DFT results

formula	space group	case	method	remark	result
Ca-Y-Al compound CaYAl8	Cmmm	under uniaxial strain of -1.2% in the [010] direction	GGA-PBE	-	density of states within about 0.2 eV of the Fermi level 0.552 states/eV per atom; energy relative to the unstrained cell 0.714 meV/atom; uniaxial stress, positive in tension -0.723 GPa
GaSi2 (gallium silicide)	P-3m1	-	r²SCAN	doubtful	density of states within about 0.2 eV of the Fermi level 0.355 states/eV per atom
Re2SSe3	P3m1	fixed W2SSe3 cell	PBE+D3(BJ)	-	density of states within about 0.2 eV of the Fermi level 0.829 states/eV per atom
Hf2Ti2VN5 (hafnium titanium vanadium nitride)	C2/m	biaxial ε∥ = +1%, (001) plane	r²SCAN	-	density of states within about 0.2 eV of the Fermi level 0.351 states/eV per atom; energy relative to the unstrained cell 3.618 meV/atom; mean in-plane stress, positive in tension 5.726 GPa
Ca3Zr3In2N2	P-4m2	-	GGA-PBEsol	doubtful	density of states within about 0.2 eV of the Fermi level 0.467 states/eV per atom
Ti-In compound TiIn	P4/mmm	under uniaxial strain of +0.75% in the [100] direction	LAK	-	density of states within about 0.2 eV of the Fermi level 0.651 states/eV per atom; mean Fermi velocity 4.404 10⁵ m/s
HfMo3N4 (hafnium molybdenum nitride)	P-3m1	biaxial ε∥ = -4.5%, (0001) plane	GGA-PBE	-	density of states within about 0.2 eV of the Fermi level 0.347 states/eV per atom; energy relative to the unstrained cell 89.01 meV/atom; mean in-plane stress, positive in tension -32.34 GPa
HfNbSe4 (hafnium niobium selenide)	-	sheet, in-plane uniaxial ε = +1%, ⊥ shortest lattice translation, other dimensions kept constant	GGA-PBEsol	doubtful	density of states within about 0.2 eV of the Fermi level 0.429 states/eV per atom